Computed values

At the PBEsol level, the vacancy-C pair (V$_{W}$–C$_{S}$) in tungstenite (tungsten disulphide) in #194 (2H polytype, at the measured lattice, charge 0, C1 symmetry) shows an average distance between the defect C atom and 3 neighboring S atoms of 1.802 angstrom.